| Formula | Case | Theory | Remark | Result |
|---|---|---|---|---|
| amorphous InGaZnO4 (cooled at 3 K/ps) | Ga atom (bonded to 4 O; 3.04 Å from the defect) at interstitial H (charge +1; as a hydroxyl; nearest metals Ga at 2.3 Å, Ga at 2.4 Å, In at 2.6 Å, Ga at 3.0 Å and Ga at 3.0 Å) | HSE06 on r2SCAN geometries | such values missed their lab check; a learned potential made the glass | ⁷¹Ga QCC (C_Q) -16.4 MHz |
| non-crystalline In–Ga–Zn oxide with [In]:[Ga]:[Zn] = 4:2:3 | Ga atom (bonded to 5 O; 3.87 Å from the defect) at an O vacancy holding two H (charge 0; as two H on metals; the missing O was bonded to 3 In and 1 Zn; nearest metals Zn at 2.1 Å, In at 2.2 Å, In at 2.3 Å, In at 2.5 Å and Zn at 3.1 Å) | DFT (r2SCAN) | such values missed their lab check; a learned potential made the glass | ⁷¹Ga QCC (C_Q) 8.6 MHz; η$_Q$ 0.67 |
| non-crystalline In–Ga–Zn oxide with [In]:[Ga]:[Zn] = 1:3:2 | Ga atom (bonded to 4 O at 1.85 to 1.97 Å), pristine, quenched model 4 | HSE06 on r2SCAN geometries | such values missed their lab check; a learned potential made the glass | ⁷¹Ga QCC (C_Q) -20.7 MHz |
| amorphous In-Ga-Zn oxide (In:Ga:Zn = 1:2:1) | Ga atom (bonded to 4 O at 1.81 to 1.92 Å), defect-free, quenched sample 1 | LAK on r2SCAN geometries | such values missed their lab check; a learned potential made the glass; the sign means little, as η is near 1 | ⁷¹Ga QCC (C_Q) 20.7 MHz |
| amorphous Ga-Zn oxide (Ga:Zn = 2:1) | Ga atom (bonded to 5 O; 3.84 Å from the defect) at an O vacancy holding two H (charge 0; as two H on metals; the missing O was bonded to 3 Ga; nearest metals Ga at 1.6 Å, Ga at 2.2 Å, Ga at 3.1 Å, Zn at 3.2 Å and Ga at 3.3 Å) | HSE06 on r2SCAN geometries | such values missed their lab check; a learned potential made the glass | ⁷¹Ga QCC (C_Q) 18.0 MHz |
| amorphous Ga2O3 | Ga atom (bonded to 5 O; 3.97 Å from the defect) at an O vacancy (charge +2; the missing O was bonded to 3 Ga; nearest metals Ga at 2.1 Å, Ga at 2.1 Å, Ga at 2.3 Å, Ga at 2.7 Å and Ga at 3.1 Å) | LAK on r2SCAN geometries | such values missed their lab check; a learned potential made the glass | ⁷¹Ga QCC (C_Q) 27.7 MHz |
| non-crystalline Ga-Zn oxide of metal composition Ga:Zn = 5:1 | Ga atom (bonded to 5 O at 1.89 to 2.16 Å), pristine, quenched model 2 | DFT (r2SCAN) | such values missed their lab check; a learned potential made the glass | ⁷¹Ga QCC (C_Q) -11.6 MHz; η$_Q$ 0.60 |
| non-crystalline In–Ga–Zn oxide with [In]:[Ga]:[Zn] = 2:3:1 | Ga atom (bonded to 5 O; 3.55 Å from the defect) at an O vacancy holding one H (charge +1; as H on metal; the missing O was bonded to 1 In and 2 Ga; nearest metals Ga at 1.7 Å, In at 2.0 Å, Ga at 2.8 Å, Ga at 2.9 Å and Ga at 3.3 Å) | HSE06 on r2SCAN geometries | such values missed their lab check; a learned potential made the glass | ⁷¹Ga QCC (C_Q) -12.2 MHz |
| non-crystalline In–Ga–Zn oxide with [In]:[Ga]:[Zn] = 2:1:1 | Ga atom (bonded to 5 O; 3.76 Å from the defect) at an O vacancy holding one H (charge +1; as H on metal; the missing O was bonded to 2 Ga and 1 Zn; nearest metals Ga at 1.8 Å, Zn at 1.9 Å, Ga at 2.6 Å, Ga at 2.7 Å and Ga at 3.7 Å) | LAK on r2SCAN geometries | such values missed their lab check; a learned potential made the glass | ⁷¹Ga QCC (C_Q) 9.6 MHz |
| non-crystalline In–Ga–Zn oxide with [In]:[Ga]:[Zn] = 1:4:1 | Ga atom (bonded to 4 O; 2.42 Å from the defect) (the higher in coupling of 2 such) at interstitial H (charge -1; as a hydroxyl; nearest metals Ga at 2.4 Å, Ga at 2.4 Å, Ga at 2.4 Å, Ga at 2.5 Å and Ga at 2.8 Å) | HSE06 on r2SCAN geometries | such values missed their lab check; a learned potential made the glass; it may ionize in a larger cell; metals trap two of the electrons, and in HSE06 such forms are almost never as stable as charge +1 | ⁷¹Ga QCC (C_Q) 6.5 MHz |
| non-crystalline In-Ga oxide of metal composition In:Ga = 3:1 | Ga atom (bonded to 5 O; 2.75 Å from the defect) at an O vacancy (charge +2; the missing O was bonded to 1 In and 2 Ga; nearest metals Ga at 2.1 Å, In at 2.3 Å, Ga at 2.8 Å, In at 3.4 Å and Ga at 3.4 Å) | DFT (r2SCAN) | such values missed their lab check; a learned potential made the glass; includes a lasting rearrangement of the glass | ⁷¹Ga QCC (C_Q) 31.4 MHz; η$_Q$ 0.41 |
| non-crystalline In–Ga–Zn oxide with [In]:[Ga]:[Zn] = 2:1:2 | Ga atom (with a share of the trapped electrons; neighbours O at 1.90, 1.94 and 1.97 Å; nearest metal In at 2.75 Å; 1.58 Å from the defect) at an O vacancy (charge 0; the missing O was bonded to 3 In and 1 Ga; nearest metals Ga at 1.6 Å, In at 1.9 Å, In at 2.4 Å, In at 2.4 Å and Ga at 3.5 Å) | HSE06 on r2SCAN geometries | such values missed their lab check; a learned potential made the glass | ⁷¹Ga QCC (C_Q) -20.3 MHz; η$_Q$ 0.27 |
| amorphous In-Ga oxide (In:Ga = 1:1) | Ga atom (with a share of the trapped electrons; neighbours O at 1.88, 1.90 and 1.96 Å; nearest metal Ga at 2.43 Å; 3.1 Å from the defect) at interstitial H (charge -1; as a hydroxyl; nearest metals Ga at 2.4 Å, In at 2.6 Å, Ga at 2.9 Å, Ga at 3.0 Å and Ga at 3.1 Å) | LAK on r2SCAN geometries | such values missed their lab check; a learned potential made the glass; metals trap two of the electrons, and in HSE06 such forms are almost never as stable as charge +1; includes a lasting rearrangement of the glass | ⁷¹Ga QCC (C_Q) -31.1 MHz; η$_Q$ 0.25 |